[HSE12s] Ag2Mg4Sr (P42/mnm), (001) slab, t_film = 6.8 Å (remark: doubtful): DOS within ~0.2 eV of EF = 0.406 states/eV per atom
[HSE06] ZrNb2VN4 (Imm2), (100) surface, 7.4 Å film: DOS within ~0.2 eV of EF = 0.329 states/eV per atom
[LDA] Au2ScMg, slab model of the (110) surface, thickness ≈ 9 Å, Ag substituted for the outermost Au: DOS within ~0.2 eV of EF = 0.652 states/eV per atom
[HISS] half-Heusler RuZrSb, (110) slab, t_film = 15.5 Å: DOS within ~0.2 eV of EF = 0.757 states/eV per atom
[optB88-vdW] ZnAgSr2 (Amm2): DOS within ~0.2 eV of EF = 0.610 states/eV per atom, mean magnitude of the group velocity on the Fermi surface = 4.562 10⁵ m/s
[HSE03] Au6GeBi2 (P-3m1), (0001) slab, t_film = 11.6 Å: DOS within ~0.2 eV of EF = 0.326 states/eV per atom
[vdW-DF3-opt1] AlCu4 (P-3m1): DOS within ~0.2 eV of EF = 0.322 states/eV per atom
[PBEsol] InAuSb (P3m1): DOS within ~0.2 eV of EF = 0.519 states/eV per atom, mean magnitude of the group velocity on the Fermi surface = 9.976 10⁵ m/s
[HSE06] Hf5Se4 (I4/m), (110) surface, 14.6 Å film: DOS within ~0.2 eV of EF = 0.391 states/eV per atom
[HSE06] Zn4Sc2MgCa (R-3m), (10-10) slab, t_film = 5.4 Å: DOS within ~0.2 eV of EF = 0.412 states/eV per atom
[r2SCAN] Co3Rh2Ru2 (R3m): DOS within ~0.2 eV of EF = 1.045 states/eV per atom, spin polarisation in the vicinity of the Fermi level = -30.30 %, highest spin moment of any atom = 2.134 μ_B
[r2SCAN] Ir5Ru (P4/mmm): DOS within ~0.2 eV of EF = 0.867 states/eV per atom
[r2SCAN] GaAu3Mg4 (P4/mmm): DOS within ~0.2 eV of EF = 0.269 states/eV per atom
[optB88-vdW] NiTiGe, slab model of the (110) surface, thickness t ≈ 8 Å (ordered-cell indices), Sn substitution at the outermost Ge sites: DOS within ~0.2 eV of EF = 0.623 states/eV per atom
[r2SCAN] ZnPt2TiLa (I-4m2), (100) slab, t_film = 6.0 Å: DOS within ~0.2 eV of EF = 0.753 states/eV per atom
[r2SCAN] CrRaS2, slab model of the (001) surface, film thickness ~9 Å, plane indexed on the ordered lattice: DOS within ~0.2 eV of EF = 0.133 states/eV per atom, spin polarisation in the vicinity of the Fermi level = 99.97 %, highest spin moment of any atom = 3.480 μ_B